Computed values

MgSiAsP (space group #9), neutral V_Mg, Mg-rich
functional: r2SCAN
ΔEf without atomic relaxation: 4.16 eV
change in net magnetic moment: 0.0 Bohr magnetons

Ni(VO)2(PO4)2·4H2O (space group I4/m), neutral P vacancy, P-rich
functional: r2SCAN+U
ΔEf without atomic relaxation: 14.36 eV
change in net magnetic moment: -5 Bohr magnetons